## WTeSe(0001) surface (P6₃mc, no. 186)
r2SCAN+rVV10 results
surface energy γ: 0.22 J m-2

## LiCr(SeO₃)₂(0001) surface (P3, no. 143)
r2SCAN+U results
remark: may be polar
surface energy γ: 0.87 J m-2

## HgCd3In2As2S4 (P1), (010) surface
r²SCAN results
surface energy γ: 0.37 J m-2

## YMg₄Zr₃(110) surface (Im3̄m, no. 229)
r²SCAN results
surface energy γ: 1.17 J m-2

## Ba₄LaO₅(130) surface (I4, no. 79)
r²SCAN results
surface energy γ: 0.41 J m-2

## SnGeSi₂(110) surface (I4̄2d, no. 122)
r²SCAN results
surface energy γ: 1.21 J m-2

## Al₃AsS₆(101̄1) surface (P6₃, no. 173)
r²SCAN results
remark: perhaps lowered by a distortion
surface energy γ: 0.50 J m-2

## TiO2 (P-31m), (10-12) surface
r²SCAN results
remark: may be polar
surface energy γ: 1.52 J m-2
measured: TiO2 (rutile, P42/mnm): mean surface energy 2.2 J/m² (surface enthalpy)

## GeTe₄(332) surface (I4̄2d, no. 122)
r2SCAN+rVV10 results
surface energy γ: 0.33 J m-2

## PbSb₂B₆N₆Te(0001) surface (P3, no. 143)
r2SCAN+rVV10 results
surface energy γ: 0.14 J m-2

## YGaH2 (Cmcm), (110) surface
r2SCAN+rVV10 results
surface energy γ: 1.07 J m-2

## Tl₃AsSe₃(110) surface (P2₁3, no. 198)
r2SCAN+rVV10 results
surface energy γ: 0.33 J m-2

## MgPtO₃(112̄) surface (P2₁/c, no. 14)
r²SCAN results
surface energy γ: 1.82 J m-2

## BaZrSb₂O₆(101̄0) surface (P3̄m1, no. 164)
r²SCAN results
surface energy γ: 0.26 J m-2

## Zn₂I₃Cl₃(001) surface (C2, no. 5)
r²SCAN results
surface energy γ: 0.12 J m-2

## WO₃(111̄) surface (Cc, no. 9)
r2SCAN+U results
remark: may be polar
surface energy γ: 0.68 J m-2

## ReRuOs (Cmcm), (001) surface
r²SCAN results
surface energy γ: 2.85 J m-2

## Ag₂ZnIn₇(111) surface (I4/mmm, no. 139)
r²SCAN results
surface energy γ: 0.52 J m-2

## C49 TiSi2 (Cmcm), (150) surface
r²SCAN results
surface energy γ: 1.75 J m-2

## CaCuZnTa₂N₅(111̄) surface (Cc, no. 9)
r²SCAN results
remark: may be polar
surface energy γ: 1.44 J m-2

## Al2WN4 (I-42d), (110) surface
r²SCAN results
surface energy γ: 1.85 J m-2

## Zn₂Sn₂Sb₃As(001) surface (C2, no. 5)
r2SCAN+rVV10 results
remark: may be polar
surface energy γ: 0.71 J m-2

## GdFeNi₄(102) surface (Pmma, no. 51)
r²SCAN results
surface energy γ: 2.04 J m-2

## KCuO₂(110) surface (Cmcm, no. 63)
r2SCAN+U results
surface energy γ: 0.23 J m-2